[r²SCAN on HSE06 geometries] MgO (Fm-3m), B on Mg's site next to B on Mg's site, charge +1, spin 1/2, about C2 symmetry, nucleus: O with 1 B at 1.43 Å and 4 Mg at 2.01 to 2.41 Å, 1.43 Å from the atom with the most spin, mean of 2 alike (remark: this charge is never the stable one; in a test radical the isotropic part was over 25% off the all-electron value): isotropic ¹⁷O hyperfine coupling a = -27.6 MHz, axial ¹⁷O hyperfine coupling b (A∥ = a + 2b) = -11.8 MHz
[PBEsol on HSE06 geometries] monoclinic ZrO2, missing oxygen atom paired with niobium at the zirconium position, charge +2, spin 1/2, on the O site with 3 Zr at a mean 2.09 Å, about C1 symmetry, nucleus: O with 1 Nb at 2.12 Å and 3 Zr at 2.16 to 2.30 Å, 2.12 Å from the atom with the most spin: isotropic ¹⁷O hyperfine coupling a = -8.68 MHz, axial ¹⁷O hyperfine coupling b (A∥ = a + 2b) = -3.93 MHz, quadrupole coupling eQVzz/h of ¹⁷O = -0.66 MHz, net spin on the atom (in its Voronoi cell) = 0.028 electrons
[PBEsol on HSE06 geometries] HfSiO4 (I41/amd), Al on Si's site next to Ti on Hf's site, charge 0, spin 1/2, about Cs symmetry, nucleus: O with 1 Si at 1.63 Å, 1 Hf at 2.10 Å and 1 Ti at 2.26 Å, 2.7 Å from the atom with the most spin, mean of 2 alike: isotropic ¹⁷O hyperfine coupling a = -3.40 MHz, axial ¹⁷O hyperfine coupling b (A∥ = a + 2b) = -7.20 MHz, quadrupole coupling eQVzz/h of ¹⁷O = 2.41 MHz, net spin on the atom (in its Voronoi cell) = 0.044 electrons
[DD-PBE0 on HSE06 geometries] α-Al2O3, oxygen interstitial paired with yttrium at the aluminum position, charge +2, spin 1, about C1 symmetry, nucleus: O with 3 Al at 1.88 to 2.00 Å and 1 O at 2.16 Å, with the most spin: isotropic ¹⁷O hyperfine coupling a = -28.9 MHz, axial ¹⁷O hyperfine coupling b (A∥ = a + 2b) = -57.3 MHz, quadrupole coupling eQVzz/h of ¹⁷O = -11.9 MHz, net spin on the atom (in its Voronoi cell) = 0.710 electrons